Simulation summary

transition-state theory on optB88-vdW//r2SCAN+rVV10 (no better than guessing on published processes) gives the initial uptake of methoxo(methyl)bis(methylcyclopentadienyl)hafnium with no inhibitor on bare Mo(110) versus amorphous SiO2 with 4.1 OH per nm² (precursor at 10 Pa) (remark: r2SCAN+rVV10 missed its lab check on sticking probabilities; first steps on ideal surfaces, not a film's selectivity; one patch of a glass that a learned potential made; the reference surface relaxed to a lower form; the slab has a lower form; this approach missed its lab check on selectivity; uptake on Mo(110) may be too high) a log10 of the uptake selectivity for Mo(110) over SiO$_{2}$ (ratio of rates) at 150 °C of 0.0, a log10 of the uptake selectivity for Mo(110) over SiO$_{2}$ (ratio of rates) at 250 °C of 0.0 and a log10 of the uptake selectivity for Mo(110) over SiO$_{2}$ (ratio of rates) at 350 °C of 0.1.